{"compound": "Ag4InBi3Sb4", "space_group": "No. 6", "system": "on the lattice of Ag4InSn3Sb4", "method": "SG4", "density of states N(E) averaged over approximately EF ± 0.4 eV [states/eV per atom]": 0.408}
{"compound": "ZrTa2GaC2", "space_group": "No. 186", "method": "r²SCAN-L", "density of states N(E) averaged over approximately EF ± 0.4 eV [states/eV per atom]": 0.317}
{"compound": "Ni3Cu2Ga", "space_group": "P2/m", "method": "DFT (LDA)", "density of states N(E) averaged over approximately EF ± 0.4 eV [states/eV per atom]": 0.721}
{"compound": "Co2MnNiB2", "space_group": "No. 42", "method": "DFT (LDA)", "density of states N(E) averaged over approximately EF ± 0.4 eV [states/eV per atom]": 0.934, "spin polarisation of the electronic states near the Fermi level [%]": -29.99, "largest atomic spin magnetic moment [Bohr magnetons]": 2.327}
{"compound": "RhCu2Ag2", "space_group": "No. 12", "method": "DFT (r2SCAN)", "density of states N(E) averaged over approximately EF ± 0.4 eV [states/eV per atom]": 0.563, "maximum zone-centre vibrational frequency of the computational cell [cm⁻¹]": 205.0, "formation energy referenced to the I4/m phases of RhCu4 and RhAg4 [meV/atom]": 85.06}
{"compound": "Ta3Ag2", "space_group": "No. 69", "method": "DFT-PBEsol", "density of states N(E) averaged over approximately EF ± 0.4 eV [states/eV per atom]": 0.588, "maximum zone-centre vibrational frequency of the computational cell [cm⁻¹]": 186.5}
{"compound": "PtRhCuAl3", "space_group": "No. 139", "method": "hybrid DFT (HSE06)", "density of states N(E) averaged over approximately EF ± 0.4 eV [states/eV per atom]": 0.301, "maximum zone-centre vibrational frequency of the computational cell [cm⁻¹]": 338.0}
{"compound": "Co2InB2", "space_group": "Cmmm", "method": "hybrid DFT (HSE06)", "density of states N(E) averaged over approximately EF ± 0.4 eV [states/eV per atom]": 0.312, "modulus of rigidity (Hill average) [GPa]": 76.20, "Young's modulus E in the Hill approximation [GPa]": 203.2, "maximum zone-centre vibrational frequency of the computational cell [cm⁻¹]": 886.3, "VRH Poisson's ratio": 0.333, "isotropic aggregate VP [km/s]": 6.011}